Task: estimate the DD-PBE0 on HSE06 geometries result for Sc on Hf's site next to Si on Hf's site in HfO2 in Pca21 (charge 0, spin 1/2, about C1 symmetry, nucleus: Sc with 7 O at 2.03 to 2.57 Å, part of the defect, 2.57 Å from the atom with the most spin) (remark: transition-metal guests' couplings missed their lab check; a lower, rearranged state exists; the electron may be partly the host's own).
Answer: isotropic ⁴⁵Sc hyperfine coupling constant A_iso -0.93 MHz and axial ⁴⁵Sc HFC parameter b (A_∥ = A_iso + 2b) 1.00 MHz

Task: estimate the DD-PBE0 on HSE06 geometries result for a Hf–Sc defect pair (Hf_Al–Sc_Al) in wurtzite aluminium nitride in P6₃mc, no. 186 (charge 0, spin 1/2, about C1 symmetry, nucleus: Sc with 4 N at 2.05 to 2.11 Å, part of the defect and with the most spin) (remark: transition-metal guests' couplings missed their lab check; the orbital term is left out, and may be large).
Answer: isotropic ⁴⁵Sc hyperfine coupling constant A_iso 23.3 MHz and axial ⁴⁵Sc HFC parameter b (A_∥ = A_iso + 2b) 31.2 MHz

Task: estimate the PBEsol on HSE06 geometries result for Ga on Hf's site next to Sc on Hf's site in HfZrO4 in Pc (polar orthorhombic phase, Hf and Zr in alternate (001) planes, charge -1, spin 1/2, about C1 symmetry, nucleus: Sc with 7 O at 2.05 to 2.41 Å, part of the defect, 2.41 Å from the atom with the most spin) (remark: transition-metal guests' couplings missed their lab check; this charge is never the stable one).
Answer: isotropic ⁴⁵Sc hyperfine coupling constant A_iso -7.35 MHz and axial ⁴⁵Sc HFC parameter b (A_∥ = A_iso + 2b) 0.84 MHz

Q: What does r2SCAN on HSE06 geometries give for Sc on Si's site next to Sc on Si's site in 4H-SiC in P63mc (4H polytype, charge -1, spin 1/2, on the quasi-cubic site of Si and the quasi-cubic site of Si, about C1 symmetry, nucleus: Sc with 4 C at 2.09 to 2.14 Å, part of the defect, 2.09 Å from the atom with the most spin) (remark: transition-metal guests' couplings missed their lab check)?
A: The isotropic ⁴⁵Sc hyperfine coupling constant A_iso is 39.2 MHz and the axial ⁴⁵Sc HFC parameter b (A_∥ = A_iso + 2b) is 28.5 MHz.